Relaxed structures from a DFT study of these cases:
- interstitial O in Nb3Al (Pm-3n)
- O at a vacancy of Nb near Nb on Al's site in Nb3Al (Pm-3n)
- off-center O on Nb's site in Nb3Al (Pm-3n)

They can include metastable forms and reference structures, such as a clean host or a free molecule. Learned potentials proposed many of the starting structures, and made any amorphous part.

A periodic cell (Al53Nb162O), relaxed in r2SCAN:
216
Lattice="15.5589 0 0 0 15.5589 0 0 0 15.5589" pbc="T T T"
Al 5.232 0.006 0.025
Al 10.358 0.008 0.029
Nb 7.779 1.294 0.04
Al 0.002 5.187 -0.002
Al 10.378 5.187 0.007
Nb 2.588 6.472 0.009
Nb 7.772 6.485 0.029
Nb 12.971 6.481 0.018
Nb 7.772 11.666 0.042
Nb 12.988 11.658 -0.001
Nb 13 1.258 0.086
Nb 0.113 15.502 0.158
Nb 15.543 12.707 1.206
Nb 5.162 2.593 1.315
Nb 10.34 2.622 1.308
Nb 15.536 2.669 1.324
Nb 15.536 7.744 1.307
Nb 5.157 7.793 1.295
Nb 10.341 7.805 1.305
Nb 5.167 12.993 1.314
Nb 10.33 12.971 1.308
O 0.214 14.524 2.086
Nb 11.678 10.35 2.549
Nb 1.284 10.35 2.549
Nb 3.792 0.005 2.61
Nb 6.443 0 2.602
Nb 9.072 0.006 2.634
Nb 11.688 0.018 2.581
Al 2.599 2.642 2.587
Al 7.774 2.59 2.603
Al 12.945 2.627 2.621
Nb 1.31 5.226 2.565
Nb 3.898 5.225 2.626
Nb 6.476 5.167 2.563
Nb 9.078 5.199 2.628
Nb 11.661 5.199 2.571
Nb 14.279 5.189 2.628
Al 2.597 7.786 2.589
Al 7.78 7.784 2.594
Al 12.975 7.78 2.593
Nb 3.899 10.333 2.611
Nb 6.483 10.379 2.556
Nb 9.082 10.394 2.622
Nb 14.274 10.387 2.616
Al 2.67 12.876 2.597
Al 7.78 12.976 2.602
Al 12.923 12.955 2.592
Nb 14.36 0.173 2.816
Nb 0.055 13.086 3.849
Nb 5.184 2.542 3.873
Nb 0.02 2.617 3.918
Nb 10.378 2.573 3.897
Nb 0.043 7.792 3.898
Nb 5.222 7.761 3.892
Nb 10.414 7.766 3.89
Nb 5.224 12.982 3.882
Nb 10.389 12.977 3.894
Al 10.366 0.007 5.198
Nb 2.552 1.265 5.215
Nb 7.737 1.296 5.211
Nb 12.917 1.302 5.238
Nb 2.622 3.873 5.192
Nb 7.805 3.89 5.168
Nb 12.998 3.911 5.195
Al 0.001 5.209 5.188
Al 5.185 5.177 5.185
Al 10.369 5.193 5.19
Nb 2.575 6.477 5.181
Nb 7.747 6.482 5.211
Nb 12.933 6.488 5.204
Nb 2.617 9.095 5.183
Nb 7.814 9.083 5.164
Nb 13.004 9.091 5.168
Al 0.005 10.421 5.169
Al 5.185 10.382 5.175
Al 10.391 10.387 5.175
Nb 2.555 11.708 5.188
Nb 7.756 11.673 5.205
Nb 12.976 11.704 5.185
Nb 2.622 14.272 5.228
Nb 7.798 14.272 5.17
Nb 13.023 14.302 5.163
Al 5.176 15.557 5.177
Al 15.537 0.039 5.369
Nb 5.152 2.6 6.476
Nb 10.335 2.624 6.49
Nb 15.51 2.644 6.511
Nb 5.152 7.8 6.475
Nb 10.341 7.813 6.479
Nb 15.53 7.802 6.483
Nb 5.149 12.978 6.476
Nb 10.344 12.979 6.482
Nb 15.521 12.961 6.492
Nb 1.304 5.15 7.741
Nb 6.48 5.158 7.746
Nb 1.302 10.345 7.735
Nb 6.485 10.334 7.736
Nb 11.676 10.344 7.736
Nb 3.894 0.036 7.773
Nb 9.065 0.038 7.819
Al 2.589 2.586 7.782
Al 7.769 2.596 7.785
Al 12.951 2.607 7.805
Nb 3.89 5.205 7.802
Nb 9.073 5.216 7.812
Nb 11.661 5.169 7.752
Nb 14.256 5.225 7.812
Al 2.599 7.777 7.767
Al 7.785 7.781 7.776
Al 12.969 7.789 7.773
Nb 3.89 10.413 7.789
Nb 9.078 10.413 7.794
Nb 14.262 10.422 7.785
Al 2.591 12.969 7.788
Al 7.776 12.966 7.78
Al 12.959 12.973 7.778
Nb 6.487 15.525 7.776
Nb 11.661 15.528 7.776
Nb 14.231 0.045 7.88
Nb 1.291 15.528 7.856
Nb 0.017 2.571 9.088
Nb 5.204 2.57 9.083
Nb 10.383 2.566 9.09
Nb 0.043 7.763 9.06
Nb 5.226 7.754 9.063
Nb 10.413 7.754 9.072
Nb 0.019 12.984 9.079
Nb 5.212 12.955 9.083
Nb 10.399 12.96 9.08
Al 0 10.369 10.347
Al 10.375 -0.001 10.4
Nb 2.557 1.286 10.37
Nb 7.753 1.299 10.401
Nb 12.942 1.297 10.413
Nb 2.625 3.887 10.364
Nb 7.805 3.887 10.36
Nb 12.984 3.892 10.375
Al 0 5.175 10.372
Al 5.185 5.182 10.368
Al 10.369 5.184 10.377
Nb 2.564 6.471 10.365
Nb 7.749 6.481 10.391
Nb 12.938 6.472 10.379
Nb 2.624 9.07 10.354
Nb 7.809 9.072 10.35
Nb 12.99 9.077 10.353
Al 5.185 10.365 10.358
Al 10.37 10.371 10.36
Nb 2.567 11.659 10.364
Nb 7.745 11.662 10.389
Nb 12.935 11.66 10.379
Nb 2.62 14.271 10.356
Nb 7.812 14.257 10.361
Nb 12.983 14.259 10.367
Al 5.184 15.555 10.372
Al 15.552 15.554 10.41
Nb 5.17 12.966 11.65
Nb 5.177 2.608 11.661
Nb 10.355 2.62 11.689
Nb 15.535 2.587 11.682
Nb 5.159 7.794 11.662
Nb 10.337 7.802 11.665
Nb 15.525 7.778 11.656
Nb 10.335 12.966 11.67
Nb 15.529 12.959 11.665
Nb 1.291 5.152 12.936
Nb 6.482 5.166 12.928
Nb 11.669 5.158 12.934
Nb 1.301 10.314 12.897
Nb 6.482 10.334 12.92
Nb 11.667 10.337 12.919
Al 2.588 12.941 12.932
Nb 6.499 15.537 12.943
Nb 3.915 0.006 13.002
Nb 9.071 0.005 13.005
Nb 14.287 0 12.997
Al 2.594 2.583 12.953
Al 7.78 2.589 12.979
Al 12.97 2.58 12.995
Nb 3.898 5.182 12.993
Nb 9.078 5.196 13.01
Nb 14.267 5.187 13.001
Al 2.602 7.755 12.951
Al 7.784 7.771 12.963
Al 12.967 7.765 12.955
Nb 3.892 10.376 12.984
Nb 9.075 10.385 12.991
Nb 14.266 10.364 12.959
Al 12.959 12.95 12.953
Al 7.774 12.953 12.974
Nb 1.291 15.538 12.964
Nb 11.671 15.542 12.999
Nb 0.041 7.73 14.234
Nb 0.01 2.567 14.309
Nb 5.19 2.556 14.278
Nb 10.402 2.56 14.289
Nb 5.224 7.751 14.253
Nb 10.414 7.756 14.256
Nb 0.01 12.938 14.264
Nb 5.188 12.975 14.271
Nb 10.414 12.976 14.278
Nb 2.75 14.23 15.449
Nb 2.652 1.278 15.509
Nb 2.592 3.881 15.54
Nb 7.791 3.887 15.545
Nb 2.635 9.048 15.529
Nb 12.943 9.046 15.534
Nb 7.796 9.069 15.53
Al 0.002 10.249 15.504
Al 5.191 10.377 15.55
Nb 7.792 14.255 15.548
Nb 12.9 14.254 15.512
Nb 12.983 3.884 15.557
Al 5.189 5.173 15.557
Al 10.376 10.379 15.552
Nb 2.544 11.65 15.557

A periodic cell (Al54Nb161O), relaxed in r2SCAN:
216
Lattice="15.5589 0 0 0 15.5589 0 0 0 15.5589" pbc="T T T"
Al 5.195 0.031 0.013
Nb 12.981 1.25 0.019
Nb 7.754 1.287 0.013
Nb 7.827 3.89 0.002
Nb 13.018 3.852 0.017
Al 0.011 5.17 0.005
Al 5.203 5.2 0.001
Al 10.389 5.172 0.006
Nb 2.562 6.484 0.019
Nb 7.76 6.483 0.008
Nb 12.987 9.048 0.006
Nb 7.806 9.096 -0.001
Al 5.167 10.407 0.003
Al 10.367 10.374 0.006
Nb 2.513 11.709 0.012
Nb 7.731 11.68 0.015
Nb 7.809 14.274 0.006
Nb 13.057 14.277 0.036
Al 10.392 15.553 0.027
Nb 15.477 12.853 1.228
Nb 0.04 2.586 1.292
Nb 5.196 2.592 1.32
Nb 10.415 2.56 1.322
Nb 0.015 7.755 1.288
Nb 5.189 7.811 1.292
Nb 10.377 7.772 1.302
Nb 5.083 13.035 1.324
Nb 10.368 12.98 1.325
Nb 6.436 0.001 2.593
Nb 9.077 0.02 2.593
Nb 3.785 0.117 2.593
Al 13.027 2.528 2.593
Al 7.804 2.595 2.593
Al 2.631 2.711 2.593
Nb 11.696 5.134 2.593
Nb 14.277 5.146 2.593
Nb 1.316 5.222 2.593
Nb 6.494 5.154 2.593
Nb 9.086 5.224 2.593
Nb 3.911 5.278 2.593
Al 12.983 7.739 2.593
Al 2.601 7.823 2.593
Al 7.782 7.795 2.593
Nb 11.666 10.287 2.593
Nb 1.268 10.35 2.593
Nb 3.86 10.438 2.593
Nb 6.452 10.351 2.593
Nb 9.062 10.44 2.593
Nb 14.263 10.395 2.593
Al 12.955 12.938 2.593
Al 2.485 13.019 2.593
Al 7.731 12.986 2.593
O 0.782 14.188 2.593
Nb 11.778 15.519 2.593
Nb 14.711 15.524 2.593
Nb 0.04 2.586 3.894
Nb 5.196 2.592 3.867
Nb 10.415 2.56 3.864
Nb 0.015 7.755 3.898
Nb 5.189 7.811 3.894
Nb 10.377 7.772 3.884
Nb 5.083 13.035 3.862
Nb 10.368 12.98 3.861
Nb 15.477 12.853 3.958
Al 5.195 0.031 5.173
Nb 12.981 1.25 5.168
Nb 2.547 1.293 5.193
Nb 7.754 1.287 5.174
Nb 2.664 3.883 5.215
Nb 7.827 3.89 5.184
Nb 13.018 3.852 5.169
Al 0.011 5.17 5.182
Al 5.203 5.2 5.186
Al 10.389 5.172 5.181
Nb 2.562 6.484 5.167
Nb 7.76 6.483 5.178
Nb 12.94 6.472 5.194
Nb 12.987 9.048 5.18
Nb 2.626 9.081 5.211
Nb 7.806 9.096 5.187
Al 15.545 10.326 5.216
Al 5.167 10.407 5.183
Al 10.367 10.374 5.181
Nb 2.513 11.709 5.175
Nb 7.731 11.68 5.171
Nb 12.93 11.665 5.191
Nb 7.809 14.274 5.181
Nb 13.057 14.277 5.15
Al 10.392 15.553 5.16
Al 0.004 0.001 5.349
Nb 2.687 14.283 5.336
Nb 0.006 2.603 6.496
Nb 5.19 2.602 6.48
Nb 10.383 2.578 6.463
Nb 0.007 7.756 6.491
Nb 5.189 7.794 6.479
Nb 10.381 7.774 6.475
Nb 0.003 12.933 6.539
Nb 5.165 12.991 6.476
Nb 10.363 12.973 6.467
Nb 3.899 0.039 7.753
Nb 9.077 0.037 7.758
Nb 14.241 0.027 7.842
Al 2.607 2.586 7.787
Al 7.789 2.592 7.774
Al 12.965 2.582 7.77
Nb 1.304 5.129 7.775
Nb 6.493 5.142 7.782
Nb 11.67 5.129 7.783
Nb 3.901 5.218 7.775
Nb 9.082 5.228 7.765
Nb 14.257 5.211 7.766
Al 2.597 7.765 7.779
Al 7.784 7.781 7.775
Al 12.966 7.768 7.781
Nb 1.303 10.313 7.798
Nb 6.478 10.323 7.776
Nb 11.662 10.315 7.786
Nb 3.886 10.414 7.777
Nb 9.073 10.427 7.769
Nb 14.246 10.409 7.789
Al 2.593 12.953 7.817
Al 7.77 12.967 7.773
Al 12.947 12.959 7.775
Nb 6.494 15.521 7.791
Nb 11.663 15.513 7.759
Nb 1.31 15.527 7.85
Nb 0.001 2.586 9.072
Nb 5.205 2.603 9.084
Nb 10.376 2.587 9.073
Nb 0.001 7.765 9.073
Nb 5.191 7.785 9.069
Nb 10.371 7.772 9.077
Nb 5.185 12.972 9.092
Nb 10.357 12.957 9.078
Nb 15.537 12.959 9.085
Al 5.186 0.008 10.373
Nb 2.545 1.299 10.373
Nb 7.742 1.299 10.373
Nb 12.904 1.292 10.373
Nb 2.644 3.898 10.373
Nb 7.818 3.89 10.373
Nb 13.005 3.884 10.373
Al 5.192 5.195 10.373
Al 10.369 5.178 10.373
Al 15.557 5.177 10.373
Nb 2.544 6.472 10.373
Nb 7.744 6.489 10.373
Nb 12.916 6.466 10.373
Nb 2.638 9.066 10.373
Nb 7.811 9.073 10.373
Nb 13 9.066 10.373
Al 5.182 10.372 10.373
Al 10.36 10.364 10.373
Al 15.552 10.358 10.373
Nb 2.547 11.654 10.373
Nb 7.73 11.666 10.373
Nb 12.909 11.654 10.373
Nb 2.641 14.281 10.373
Nb 7.818 14.262 10.373
Nb 12.986 14.255 10.373
Al 10.364 15.553 10.373
Al 15.547 15.556 10.373
Nb 0.001 2.586 11.674
Nb 5.205 2.603 11.662
Nb 10.376 2.587 11.672
Nb 0.001 7.765 11.672
Nb 5.191 7.785 11.676
Nb 10.371 7.772 11.668
Nb 5.185 12.972 11.653
Nb 10.357 12.957 11.668
Nb 15.537 12.959 11.66
Nb 14.241 0.027 12.904
Nb 1.303 10.313 12.948
Al 2.593 12.953 12.928
Nb 1.31 15.527 12.895
Nb 3.899 0.039 12.992
Nb 9.077 0.037 12.987
Al 2.607 2.586 12.958
Al 7.789 2.592 12.971
Al 12.965 2.582 12.975
Nb 1.304 5.129 12.97
Nb 6.493 5.142 12.964
Nb 11.67 5.129 12.962
Nb 3.901 5.218 12.971
Nb 9.082 5.228 12.98
Nb 14.257 5.211 12.979
Al 2.597 7.765 12.967
Al 7.784 7.781 12.97
Al 12.966 7.768 12.965
Nb 6.478 10.323 12.969
Nb 11.662 10.315 12.96
Nb 3.886 10.414 12.968
Nb 9.073 10.427 12.977
Nb 14.246 10.409 12.957
Al 7.77 12.967 12.972
Al 12.947 12.959 12.97
Nb 6.494 15.521 12.954
Nb 11.663 15.513 12.986
Nb 0.006 2.603 14.25
Nb 0.003 12.933 14.206
Nb 5.19 2.602 14.265
Nb 10.383 2.578 14.282
Nb 0.007 7.756 14.254
Nb 5.189 7.794 14.266
Nb 10.381 7.774 14.27
Nb 5.165 12.991 14.27
Nb 10.363 12.973 14.279
Al 0.004 0.001 15.397
Nb 2.687 14.283 15.409
Nb 2.664 3.883 15.53
Nb 2.626 9.081 15.534
Al 15.545 10.326 15.53
Nb 2.547 1.293 15.552
Nb 12.94 6.472 15.551
Nb 12.93 11.665 15.554

A periodic cell (Al54Nb161O), relaxed in r2SCAN:
216
Lattice="15.5589 0 0 0 15.5589 0 0 0 15.5589" pbc="T T T"
Al 5.185 0.002 0.028
Al 10.381 0 0.011
Nb 7.779 3.883 0.037
Nb 12.993 3.889 0.035
Nb 2.597 9.085 0.031
Nb 7.78 9.083 0.032
Nb 12.968 9.073 0.031
Al 0.007 10.384 0.016
Al 5.194 10.39 0.003
Al 10.38 10.379 0.006
Nb 7.771 14.283 0.046
Nb 2.596 14.302 0.063
Nb 12.987 14.28 0.068
Nb 15.477 2.687 1.234
Nb 5.145 2.528 1.322
Nb 10.357 2.567 1.299
Nb 10.344 7.744 1.296
Nb 5.166 7.76 1.286
Nb 15.533 7.766 1.302
Nb 0.001 12.948 1.332
Nb 10.349 12.944 1.31
Nb 5.12 12.968 1.322
Al 2.675 2.783 2.512
Nb 1.305 5.219 2.547
Nb 11.681 5.181 2.544
Nb 6.429 0.007 2.583
Nb 3.585 0.083 2.578
Al 7.791 2.579 2.588
Al 12.997 2.56 2.591
Nb 6.491 5.178 2.55
Nb 9.082 5.179 2.618
Nb 14.276 5.155 2.61
Nb 3.932 5.259 2.629
Al 2.602 7.782 2.59
Al 7.786 7.787 2.59
Al 12.975 7.772 2.592
Nb 1.31 10.333 2.58
Nb 3.893 10.346 2.619
Nb 6.48 10.4 2.568
Nb 9.077 10.387 2.622
Nb 11.669 10.359 2.573
Nb 14.268 10.394 2.621
Al 2.594 12.909 2.626
Al 7.767 12.986 2.591
Al 12.971 12.968 2.599
Nb 11.72 15.549 2.584
Nb 14.383 15.506 2.601
Nb 9.079 15.552 2.605
O 1.867 1.252 3.213
Nb 0.144 2.514 3.799
Nb 5.234 2.627 3.875
Nb 10.426 2.603 3.866
Nb 0.04 7.772 3.889
Nb 5.234 7.829 3.889
Nb 10.414 7.807 3.887
Nb 0.001 12.904 3.899
Nb 5.176 13.042 3.857
Nb 10.396 12.992 3.882
Al 5.132 0.026 5.133
Nb 7.768 1.274 5.131
Nb 13.015 1.27 5.122
Nb 2.589 6.475 5.148
Nb 7.804 6.487 5.144
Nb 7.786 11.683 5.14
Nb 2.555 1.298 5.191
Nb 7.779 3.872 5.21
Nb 12.965 3.857 5.195
Al 0.011 5.13 5.16
Al 5.212 5.199 5.188
Al 10.385 5.173 5.173
Nb 12.989 6.468 5.152
Nb 2.608 9.07 5.212
Nb 7.763 9.081 5.219
Nb 12.943 9.055 5.215
Al -0.002 10.329 5.193
Al 5.186 10.397 5.19
Al 10.368 10.369 5.187
Nb 2.587 11.67 5.192
Nb 12.988 11.658 5.155
Nb 7.728 14.276 5.205
Nb 12.933 14.259 5.186
Al 10.361 15.555 5.178
Nb 2.642 3.913 5.282
Nb 2.595 14.239 5.312
Al 15.495 15.468 5.314
Nb 5.148 2.568 6.476
Nb 10.354 2.559 6.472
Nb 15.54 2.551 6.45
Nb 10.342 7.735 6.476
Nb 15.525 7.729 6.481
Nb 5.158 7.758 6.485
Nb 10.327 12.937 6.477
Nb 15.515 12.889 6.496
Nb 5.123 12.969 6.472
Nb 11.662 0.015 7.74
Nb 1.287 5.187 7.728
Nb 6.501 5.201 7.742
Nb 11.676 5.183 7.734
Nb 1.292 0.015 7.81
Nb 6.476 0.017 7.753
Al 2.592 2.587 7.794
Al 7.785 2.587 7.77
Al 12.974 2.576 7.765
Nb 14.268 5.147 7.782
Nb 3.898 5.169 7.798
Nb 9.078 5.161 7.796
Al 2.597 7.774 7.779
Al 7.785 7.779 7.774
Al 12.966 7.762 7.777
Nb 14.255 10.346 7.812
Nb 1.294 10.371 7.758
Nb 3.892 10.362 7.814
Nb 6.476 10.383 7.756
Nb 9.07 10.362 7.808
Nb 11.66 10.373 7.751
Al 2.58 12.952 7.817
Al 7.759 12.965 7.771
Al 12.945 12.952 7.773
Nb 3.879 15.528 7.772
Nb 9.066 15.529 7.802
Nb 14.241 15.52 7.849
Nb 0.029 2.59 9.074
Nb 5.225 2.635 9.076
Nb 10.409 2.615 9.068
Nb 0.038 7.798 9.072
Nb 5.23 7.828 9.071
Nb 10.408 7.818 9.074
Nb 0.001 12.975 9.083
Nb 5.211 12.999 9.091
Nb 10.384 12.994 9.072
Nb 2.586 1.292 10.343
Nb 7.794 1.297 10.336
Nb 2.599 6.488 10.347
Nb 7.798 6.49 10.336
Nb 12.98 6.481 10.349
Nb 7.787 11.677 10.342
Al 5.173 0.006 10.366
Nb 12.969 1.3 10.351
Nb 2.58 3.905 10.378
Nb 7.762 3.888 10.399
Nb 12.947 3.887 10.388
Al 5.188 5.198 10.362
Al 10.371 5.185 10.36
Al 15.555 5.184 10.355
Nb 2.577 9.08 10.401
Nb 7.758 9.077 10.4
Nb 12.941 9.077 10.392
Al 5.18 10.381 10.381
Al 10.363 10.375 10.374
Al 15.553 10.368 10.384
Nb 2.595 11.669 10.364
Nb 12.977 11.666 10.351
Nb 2.567 14.261 10.412
Nb 7.753 14.262 10.401
Nb 12.932 14.252 10.399
Al 10.366 15.556 10.376
Al 15.543 15.555 10.383
Nb 5.169 2.572 11.644
Nb 10.336 2.568 11.666
Nb 15.515 2.588 11.653
Nb 10.341 7.745 11.663
Nb 5.153 7.752 11.669
Nb 15.525 7.756 11.668
Nb 5.149 12.946 11.672
Nb 10.338 12.935 11.678
Nb 15.529 12.944 11.682
Nb 1.281 0.028 12.911
Nb 6.485 0.027 12.928
Al 2.592 2.614 12.904
Nb 1.302 5.22 12.912
Nb 6.491 5.211 12.917
Nb 11.671 5.213 12.915
Nb 6.483 10.395 12.936
Nb 11.665 10.395 12.933
Nb 11.669 0.025 12.955
Al 7.777 2.597 12.969
Al 12.96 2.602 12.968
Nb 3.898 5.181 12.988
Nb 9.079 5.166 13.001
Nb 14.255 5.182 12.986
Al 2.597 7.796 12.965
Al 7.786 7.786 12.962
Al 12.968 7.79 12.961
Nb 1.292 10.412 12.956
Nb 3.891 10.382 13.011
Nb 9.076 10.368 13.011
Nb 14.262 10.373 13.016
Al 2.585 12.984 12.989
Al 7.774 12.973 12.97
Al 12.959 12.972 12.976
Nb 3.891 15.549 13.017
Nb 9.07 15.544 13.004
Nb 14.249 15.548 12.962
Nb 0.036 2.621 14.262
Nb 5.199 2.615 14.252
Nb 10.404 2.61 14.268
Nb 0.04 7.816 14.255
Nb 5.228 7.825 14.256
Nb 10.413 7.819 14.261
Nb 5.212 13.007 14.281
Nb 10.399 12.999 14.271
Nb 15.555 12.987 14.288
Nb 2.632 1.31 15.367
Al 0.002 0.025 15.504
Nb 7.784 1.29 15.536
Nb 12.98 1.278 15.545
Nb 2.601 3.891 15.521
Al 0.011 5.226 15.534
Nb 2.614 6.502 15.525
Nb 7.794 6.489 15.519
Nb 12.967 6.504 15.527
Nb 2.612 11.691 15.544
Nb 7.79 11.683 15.531
Nb 12.988 11.682 15.543
Al 5.196 5.184 15.55
Al 10.382 5.184 15.552
